Formula  Symmetry  Case  Method  Remark  Result  lab value
Au2Ag3  I4/mmm  Zn substituting for Ag (next to 4 Ag and 8 Au), 1 in 15  hybrid DFT (HSE06)  doubtful: it includes the strain energy of another functional's geometry  substitution energy -0.38 eV  -
Ni2ZrGe2  I4/mmm  (100) surface, 7.6 Å film  hybrid DFT (HSE06)  -  work function 4.48 eV  -
InCaF6(001) surface  Fm-3m  8.6-Å-thick slab  DFT (r2SCAN)  -  surface energy 0.29 J/m²  -
NbLi3O4  Pmn21  O_i^0, 32 atoms per supercell  hybrid DFT (HSE06)  -  largest shift of a host atom 0.558 Å  -
Ga2Pd4ScMg  P4/mmm  Cu_Pd, 1/16 substitution  DFT (r2SCAN)  -  lattice constant a 4.447 Å; lattice constant c 6.211 Å; mean distance from the doped site to its 14 nearest neighbours 2.882 Å; change in volume per atom -0.457 %  -
Pt3TeSe5  -  sheet  r²SCAN+SOC  doubtful  ionization energy 5.68 eV  -
CuNiTa(11-20) surface  P-6m2  4.1-Å-thick slab  rMS-RPBEl  -  density of states within about 0.2 eV of the Fermi level 0.973 states/eV per atom  -
InRh4NbMg2  P4/mmm  In_Nb^0, 32 atoms per supercell  DFT (r2SCAN)  -  density of states within about 0.4 eV of the Fermi level 0.252 states/eV per atom  -
W8Cr  I4/mmm  (100) surface, 9.4 Å film  r²SCAN+rVV10  -  density of states within about 0.2 eV of the Fermi level 0.703 states/eV per atom  -
MgSr6Ba2  Immm  -  OFR2  -  density of states within about 0.4 eV of the Fermi level 1.294 states/eV per atom  -
Rh9La3B2Ge  P-3m1  B_i^0, 30-atom supercell, referenced to the pure elements  mBEEF  doubtful: it includes the strain energy of another functional's geometry  formation energy 0.38 eV  -
W3Nb4  P1  W_Nb^0 (site 2 of 4), 35-atom supercell, W-rich conditions  BEEF-vdW  doubtful: it includes the strain energy of another functional's geometry  formation energy -0.18 eV  -
CoNi  P2/m  -  r²SCAN+rVV10  -  magnetic moment 1.28 μB per atom  CoNi (Fm-3m): saturation moment per atom = 1.2 μB (extrapolated to 0 K and infinite field, magnetic induction)
PtNiTa  Pmmn  -  DFT-PBEsol  -  density of states within about 0.4 eV of the Fermi level 0.638 states/eV per atom  -
Ag8Sc(110) surface  I4/mmm  6.1-Å-thick slab  DFT-PBEsol  -  surface energy 1.04 J/m²  -
Y4N2STe2(010) surface  C2/m  7.9-Å-thick slab  DFT (r2SCAN)  -  calculated smallest direct gap 1.759 eV  -